Formula  Space group  System  Theory  DOS within ~0.4 eV of EF [states/eV per atom]
ScRhGaAl4  P4/mmm, no. 123  -  r2SCAN+SOC  0.265
Ir3InAl2  P4/mmm, no. 123  neutral iridium antisite on the aluminum site, periodic cell with 24 atoms  BLYP  0.380